DFT results

| Compound | Space group | System | Method | Remark | Result | experiment |
|---|---|---|---|---|---|---|
| BaTiO3 | Amm2 | - | HSE06 hybrid DFT | - | calculated largest energy gap near the Fermi level 3.636 eV; calculated gap between the highest occupied and lowest unoccupied levels 3.636 eV | BaTiO3 (P4mm): band gap 3.2 eV (undoped) |
| Co2AuSn4 | R-3m | (0001) surface, 9.0 Å film | DFT (PBEsol) | - | DOS within ~0.2 eV of E_F 0.531 states/eV per atom | - |
| trigonal Hf3Ti2W3C4 | P3m1 | neutral Ti on the Hf site (site 3 of 3), 48-atom cell, μ_i = μ_i(pure element) | HSE06 hybrid DFT | doubtful: it includes the strain energy of another functional's geometry | ΔE_f -0.4 eV | - |
| (100)-oriented tetragonal FrLiZnPo2 surface | I-4m2 | 9.1 Å thick layer | HISS | - | ionisation energy 4.8 eV | - |
| triclinic Ga4Al2PBi2Sb3 | P1 | - | PET-OMat-S (machine-learned potential) | - | bulk elastic modulus 45 GPa | - |
| hexagonal Mg3YCu3 | P6_3/m | - | PET-MAD-S 1.6 (machine-learned potential) | - | lowest q = 0 optical phonon frequency ν_opt (minus sign if imaginary) 51.04 cm-1 | - |
| LaHfAs2 | R-3m | - | sX-LDA | - | DOS within ~0.2 eV of E_F 0.364 states/eV per atom; Fermi-surface average of v_F 6.887 10⁵ m/s | - |
| (11-20)-oriented hexagonal V4AuCuC2 surface | P-6m2 | 7.2 Å thick layer | r2SCAN meta-GGA | - | E_vac − E_F 4.0 eV | - |
| KMgAgSe2 | P2/c | - | DFT (PBEsol) | - | bulk elastic modulus 19 GPa | - |
| TiAl2 | I41/amd | (001) surface, 6.0 Å film | WC | doubtful: it includes the strain energy of another functional's geometry | surface energy γ 1.7 J/m² | - |
| Sc5In2GaN8 | Cm | neutral In-on-Sc antisite (site 3 of 5), 32-atom cell | DFT (PBEsol) | - | calculated largest energy gap near the Fermi level 1.455 eV; calculated gap between the highest occupied and lowest unoccupied levels 1.455 eV | - |
| monoclinic Bi5Sb7 | Cm | - | HSE06 hybrid DFT | - | calculated band gap E_g 0.0 eV | - |